formula  system  functional  remark  result
α-cristobalite SiO2(101) with 4.9 single silanols per nm²  O atom (in a molecule with no bond to the surface; bonded to H and C; accepting an H bond from O, donating an H bond to O) of intact adsorbed acetylacetone (enol), coverage 0.61 per nm²  PBEsol ΔSCF on r²SCAN+rVV10 geometries  its lab check passed, but had no case like this  core-level O 1s binding energy (from the vacuum level of the adsorbate-free surface, calibrated to one measured line) 539.23 eV; core-level O 1s binding-energy shift (relative to the substrate's own line) 1.29 eV
pristine α-Al2O3(0001)  surface O atom (bonded to 2 Al, and to Si of the adsorbate; 0.1 Å above the adsorbate-free surface's top heavy atom; one of 3 alike) beside reacted SiBr4 (split into Br3Si (on Al and O) and Br (on Al)), adsorbed at a surface density of 0.73 × 10¹⁴ per cm²  HSE06 ΔSCF on r²SCAN+rVV10 geometries  its lab check passed, but had no case like this; other products may be lower  core-level O 1s binding energy (from the vacuum level of the adsorbate-free surface, calibrated to one measured line) 536.76 eV; core-level O 1s binding-energy shift (relative to the substrate's own line) 1.52 eV
HfO2(-111) (monoclinic, hydroxylated, 2.3 terminal OH nm⁻² + 2.3 bridging OH nm⁻²)  surface O atom (bonded to H and Hf, and to Zn of the adsorbate; 0.1 Å above the adsorbate-free surface's top heavy atom) beside the adsorbed product of the step O-H* + ZnEt2 → O-ZnEt* + C2H6, adsorbed at a surface density of 0.76 × 10¹⁴ per cm²  r²SCAN ΔSCF on r²SCAN+rVV10 geometries  its lab check passed, but had no case like this; the product may have lower forms  core-level O 1s binding energy (from the vacuum level of the adsorbate-free surface, calibrated to one measured line) 536.41 eV; core-level O 1s binding-energy shift (relative to the substrate's own line) 1.21 eV; initial-state part of the O 1s shift (relative to the substrate's own line) 0.20 eV; final-state (screening) part of the O 1s shift (relative to the substrate's own line) 1.01 eV